Q: What does LDA give for GaTa [Cmmm] (-3% uniaxial deformation along [010]) (remark: doubtful)?
A: The energy relative to the unstrained cell is 6.757 meV/atom.

Task: estimate the MACE-MPA-0 (machine-learned potential) result for zincblende AlP [F-43m] (biaxial ε∥ = +1%, (110) plane).
Answer: energy relative to the unstrained cell 2.385 meV/atom and mean in-plane stress, positive in tension 1.838 GPa

Q: What does GFN1-xTB (tight binding) give for CuPt-ordered In2PAs [R3m] (-1% uniaxial deformation along [0001])?
A: The energy relative to the unstrained cell is 0.578 meV/atom and the uniaxial stress, positive in tension is -0.679 GPa.

Task: estimate the PBE+D4 result for Cu2InGaO4 [P-3m1] (biaxial ε∥ = -2.4%, (0001) plane).
Answer: energy relative to the unstrained cell 10.69 meV/atom and mean in-plane stress, positive in tension -5.596 GPa

Task: estimate the PET-MAD-S 1.6+D3(BJ) (machine-learned potential) result for SnSi2CGe2 [P3m1] (+2% (0001) biaxial strain, out-of-plane dimension fixed).
Answer: energy relative to the unstrained cell 10.18 meV/atom and mean in-plane stress, positive in tension 4.061 GPa

Task: estimate the PBEsol result for LaScNb2O8 [I-4] (uniaxial ε_[001] = +3%, ε⊥ = 0).
Answer: energy relative to the unstrained cell 5.396 meV/atom and uniaxial stress, positive in tension 4.998 GPa

Task: estimate the MACE-MPA-0 (machine-learned potential) result for Co2Ni3Si10 [R-3m] (biaxial ε∥ = -1.6%, (0001) plane).
Answer: energy relative to the unstrained cell 6.613 meV/atom and mean in-plane stress, positive in tension -5.025 GPa

Q: What does MACE-MPA-0+D3(BJ) (machine-learned potential) give for diopside (CaMgSi2O6) (biaxial ε∥ = +2%, (001) plane)?
A: The energy relative to the unstrained cell is 6.308 meV/atom and the mean in-plane stress, positive in tension is 4.263 GPa.

Task: estimate the PBE result for Ni9Ga3C [P4/mmm] (biaxial ε∥ = -1.5%, (001) plane).
Answer: energy relative to the unstrained cell 3.739 meV/atom and mean in-plane stress, positive in tension -3.519 GPa

Task: estimate the PET-OMat-S+D3(BJ) (machine-learned potential) result for a 2D form of SnMgO2 (uniaxial strain of +3% parallel to the shortest primitive vector, no Poisson relaxation).
Answer: energy relative to the unstrained cell 6.519 meV/atom and uniaxial stress, positive in tension 1.756 N/m

Task: estimate the rigid-ion Morse (force field) result for GeSi3O8 [C2] (biaxial ε∥ = +4.5%, (001) plane).
Answer: energy relative to the unstrained cell 4.156 meV/atom and mean in-plane stress, positive in tension 0.573 GPa

Task: estimate the MACE-MPA-0 (machine-learned potential) result for MgCdZnO3 [Imm2] (+3% uniaxial strain along [100], other dimensions held).
Answer: energy relative to the unstrained cell 6.173 meV/atom and uniaxial stress, positive in tension 4.752 GPa

Q: What does r2SCAN0 give for Cd2MgSe3 [P3m1] (+4.5% uniaxial strain along [1-100]) (remark: doubtful: it includes the strain energy of another functional's geometry)?
A: The energy relative to the unstrained cell is 7.079 meV/atom.

Q: What does MACE-MPA-0 (machine-learned potential) give for beta-quartz SiO2 (biaxial ε∥ = -0.8%, (11-20) plane)?
A: The energy relative to the unstrained cell is 1.200 meV/atom and the mean in-plane stress, positive in tension is -1.714 GPa.

Task: estimate the PET-MAD-S 1.6 (machine-learned potential) result for Mo2NbCN2 [Pm] (-2.4% biaxial strain in the (001) plane).
Answer: energy relative to the unstrained cell 19.17 meV/atom and mean in-plane stress, positive in tension -11.48 GPa

Q: What does PBEsol give for Li2CdZnF6 [R3] (+1.6% uniaxial deformation along [11-20])?
A: The energy relative to the unstrained cell is 0.519 meV/atom and the uniaxial stress, positive in tension is 1.240 GPa.

Task: estimate the PET-OMat-S (machine-learned potential) result for LuNiFeO4 [R3m] (biaxial ε∥ = +3.6%, (0001) plane).
Answer: energy relative to the unstrained cell 21.69 meV/atom and mean in-plane stress, positive in tension 7.346 GPa

Task: estimate the MACE-MPA-0 (machine-learned potential) result for LaYO3 [P3m1] (+2.25% (10-10) biaxial strain, out-of-plane dimension fixed).
Answer: energy relative to the unstrained cell 11.16 meV/atom and mean in-plane stress, positive in tension 4.964 GPa

Q: What does GFN1-xTB (tight binding) give for w-InN (biaxial ε∥ = -2.25%, (0001) plane)?
A: The energy relative to the unstrained cell is 7.504 meV/atom and the mean in-plane stress, positive in tension is -3.107 GPa.

Q: What does PET-OMAD-S+D3(BJ) (machine-learned potential) give for CdZn7S8 [P3m1] (+5.4% shear strain between [0001] and [1-100])?
A: The energy relative to the unstrained cell is 4.432 meV/atom and the shear stress is 1.344 GPa.

Task: estimate the SevenNet-0 (machine-learned potential) result for Ta4NbWCN5 [Pm] (+2.25% uniaxial strain along [010], other dimensions held).
Answer: energy relative to the unstrained cell 8.461 meV/atom and uniaxial stress, positive in tension 10.20 GPa

Q: What does PET-OMat-S (machine-learned potential) give for Ba2CoWO6 [Fm-3m] (+1.5% (001) biaxial strain, out-of-plane dimension fixed)?
A: The energy relative to the unstrained cell is 4.715 meV/atom and the mean in-plane stress, positive in tension is 3.504 GPa.

Q: What does PBEsol give for a sheet of Pd5AlI2 (-1.5% uniaxial strain in its plane, at right angles to a shortest lattice vector)?
A: The energy relative to the unstrained cell is 1.190 meV/atom and the uniaxial stress, positive in tension is -1.217 N/m.

Task: estimate the MACE-MPA-0 (machine-learned potential) result for SnPbGe2 [P-4m2] (uniaxial ε_[100] = +1.5%, ε⊥ = 0).
Answer: energy relative to the unstrained cell 1.206 meV/atom and uniaxial stress, positive in tension 0.825 GPa

Q: What does RPBE give for SrTiO3 [Imma] (-1% uniaxial strain along [100])?
A: The energy relative to the unstrained cell is 1.092 meV/atom and the uniaxial stress, positive in tension is -2.783 GPa.

Task: estimate the LDA result for ScAlN2 [C2/m] (biaxial ε∥ = +3%, (001) plane).
Answer: energy relative to the unstrained cell 24.28 meV/atom and mean in-plane stress, positive in tension 12.72 GPa

Q: What does PBEsol give for rocksalt TaC [Fm-3m] (biaxial ε∥ = +0.75%, (110) plane) (remark: doubtful)?
A: The energy relative to the unstrained cell is 2.403 meV/atom.

Q: What does MACE-MPA-0 (machine-learned potential) give for CdZnSeTe [R3m] (+2.4% (10-10) biaxial strain, out-of-plane dimension fixed)?
A: The energy relative to the unstrained cell is 9.707 meV/atom and the mean in-plane stress, positive in tension is 2.045 GPa.

Q: What does PBEsol give for CaBrCl [P2/m] (biaxial ε∥ = +1.2%, (001) plane)?
A: The energy relative to the unstrained cell is 0.694 meV/atom and the mean in-plane stress, positive in tension is 0.304 GPa.

Q: What does LAK give for Ga3AsSb2 [I-4m2] (biaxial ε∥ = -3%, (001) plane) (remark: doubtful)?
A: The energy relative to the unstrained cell is 14.57 meV/atom.

Task: estimate the MACE-MPA-0 (machine-learned potential) result for Fe6Co6PtNi [P4mm] (+1.5% uniaxial deformation along [100]).
Answer: energy relative to the unstrained cell 1.016 meV/atom and uniaxial stress, positive in tension 1.773 GPa

Task: estimate the SevenNet-0 (machine-learned potential) result for Mo2Ga5 [P4/mbm] (applied [100]–[001] shear of +1.8%).
Answer: energy relative to the unstrained cell -9.556 meV/atom and shear stress -0.214 GPa